Computed values

Crystal & Symmetry & Functional & Remark & Energy of mixing from PbO and BaO in the P4/nmm structure [meV/atom] \\
\hline
barium lead oxide Ba$_5$Pb$_3$O$_8$ & No. 107 & r2SCAN & doubtful: it includes the strain energy of another functional's geometry & -4.588 \\